DFT results

hexagonal gallium nitride, interstitial N (Nᵢ), charge +1, spin 1, about Cs symmetry, nucleus: N with 4 Ga at 1.90 to 1.96 Å, 2.85 Å from the atom with the most spin, mean of 2 alike by PBEsol on HSE06 geometries → isotropic part of the nitrogen-14 hyperfine tensor 3.62 MHz, nitrogen-14 anisotropic hyperfine parameter (A∥ − a)/2 0.97 MHz, atomic spin population (Voronoi partitioning) 0.036 electrons
beta-silicon nitride, C on the Si site (CSi), charge -1, spin 1/2, about C1 symmetry, nucleus: N with 2 Si at 1.62 to 1.63 Å, 2.43 Å from the atom with the most spin by PBEsol on HSE06 geometries (remark: this charge is never the stable one) → isotropic part of the nitrogen-14 hyperfine tensor 19.6 MHz, nitrogen-14 anisotropic hyperfine parameter (A∥ − a)/2 1.94 MHz, quadrupolar coupling constant CQ for nitrogen-14 0.72 MHz, atomic spin population (Voronoi partitioning) 0.048 electrons
disilicon dinitride oxide (Si₂N₂O) (space group Cmc2₁, #36), defect pair of P on the Si site and the H interstitial (P_{Si}–Hᵢ), charge +1, spin 1/2, about C1 symmetry, nucleus: N with 3 Si at 1.71 to 1.74 Å, 2.54 Å from the atom with the most spin by DD-PBE0 on HSE06 geometries (remark: this charge is never the stable one) → isotropic part of the nitrogen-14 hyperfine tensor 6.40 MHz, nitrogen-14 anisotropic hyperfine parameter (A∥ − a)/2 1.96 MHz, quadrupolar coupling constant CQ for nitrogen-14 -2.29 MHz, atomic spin population (Voronoi partitioning) 0.031 electrons
wurtzite AlN (space group P63mc), vacancy of Al next to interstitial H, charge +1, spin 3/2, about Cs symmetry, nucleus: N with 3 Al at 1.88 to 1.90 Å, with the most spin, mean of 3 alike by r2SCAN on HSE06 geometries (remark: a state with opposed spins is lower; the ground state is unsure; in a test radical the isotropic part was over 25% off the all-electron value) → isotropic part of the nitrogen-14 hyperfine tensor 16.0 MHz, nitrogen-14 anisotropic hyperfine parameter (A∥ − a)/2 12.3 MHz
boron nitride (BN) (space group F4̄3m, #216), interstitial N (Nᵢ), charge 0, spin 1/2, about D2 symmetry, nucleus: N with 1 N at 1.27 Å and 2 B at 1.44 Å, part of the defect and with the most spin, mean of 2 alike by HSE06 → isotropic part of the nitrogen-14 hyperfine tensor 12.2 MHz, nitrogen-14 anisotropic hyperfine parameter (A∥ − a)/2 23.5 MHz, quadrupolar coupling constant CQ for nitrogen-14 -4.24 MHz, asymmetry parameter of the electric-field-gradient (EFG) tensor 0.52, atomic spin population (Voronoi partitioning) 0.372 electrons, net s-electron spin within the atom's projector augmented-wave sphere 0.009 electrons